Calculated properties

| compound | space group | method | calculated band gap [eV] | observed |
|---|---|---|---|---|
| Ba$_2$YAlPo$_5$ | Cmc2$_1$, #36 | DFT (r2SCAN) | 1.0 | - |
| RbInO | C2/m | optB86b-vdW | 0.7 | - |
| SrZnH4 | I41/a | hybrid DFT (HSE06) | 3.6 | - |
| ordered Cd$_{0.2}$Zn$_{0.8}$Cl$_2$ | C2/m, #12 | G0W0 with spin-orbit coupling | 6.1 | - |
| tetragonal PbBi$_2$Nb$_2$O$_9$ | - | hybrid DFT (HSE06) | 2.4 | PbBi2Nb2O9 (Cmc21): optical gap 2.88 eV |
| VRh | Cmmm, #65 | r2SCAN+rVV10 | 0.0 | - |
| Cs2ThI6 | P-3m1 | hybrid DFT (HSE06) | 3.9 | - |
| Hg | Fm-3m | r2SCAN+rVV10 | 0.0 | Hg (solid): band gap 0 eV (a metal, no gap) |
| Rb$_3$TaS$_4$ | I$\bar{4}$3m, #217 | hybrid DFT (HSE06) | 3.6 | - |
| CuNiF$_4$ | Cmmm, #65 | DFT (r2SCAN) | 0.6 | - |
| RbLiZnO$_2$ | C2/c, #15 | hybrid DFT (HSE06) | 4.1 | - |
| Tl$_2$BiCu$_3$Se$_4$ | P$\bar{1}$, #2 | hybrid DFT (HSE06) | 0.7 | - |